Calculated properties

transition-state theory on rev-vdW-DF2//r²SCAN+rVV10 (no better than guessing on published processes) gives the initial uptake of MoCl5 after the inhibitor (dimethylamino)trimethylsilane (100 Pa; a layer with a one-molecule gap in each cell wherever it stays) on bare Mo(110) versus amorphous HfO2 with 6.7 OH per nm² (precursor at 10 Pa) (remark: this method missed its lab check on sticking probabilities; first steps on ideal surfaces, not a film's selectivity; one patch of a glass that a learned potential made; the limits are for a further step that takes 1 s or no time; this approach missed its lab check on selectivity; uptake on Mo(110) may be too high) a lower limit of log10 of the uptake rate on Mo(110) over that on HfO2 (250 °C) of 0.0 and a upper limit of log10 of the uptake rate on Mo(110) over that on HfO2 (250 °C) of 6.2.
r²SCAN-D4//ωB97X-D3(BJ) predicts that the NH2⁻ + Ga(NH2)2 fragmentation channel in DEA to gaseous Ga(NH2)3 (remark: not checked against measurements) has a thermochemical threshold energy at 0 K of 3.03 eV.
HSE06-D3(BJ)//r²SCAN+rVV10 with a ωB97M-V cluster correction gives the etch step (*Ge)(*GeH)(*Si)Si(OH) + H2O(g) + H2O(g) → (*Ge)(*Si)Si(OH)2 + *GeH2 + H2O(g) (H2O breaking the Si-Ge dimer bond, with a second H2O as the proton's relay) on Si0.5Ge0.5(100), with OH on each dimer's Si and H on its Ge, on alternate sides of the row (at the Si that starts bonded to O at 1.66, Si at 2.36, Ge at 2.40 and Ge at 2.46 Å, whose 2.46 Å bond breaks, 1.22 nm² cell) (remark: not checked against measurements; one random arrangement of the alloy) a co-adsorption energy of both molecules before reaction (negative if bound) of -1.18 eV, a reaction energy (from the separated reactants to the separated products) of -1.08 eV, a reaction energy (from the separated reactants to the adsorbed products, before desorption) of -1.72 eV and a desorption energy of the gaseous product of 0.64 eV.
RPBE//rev-vdW-DF2 gives CFO* dissociation to CO* + F* at the (211) surface of rhodium (remark: not checked against measurements) a reaction energy (each species adsorbed separately) of -1.14 eV.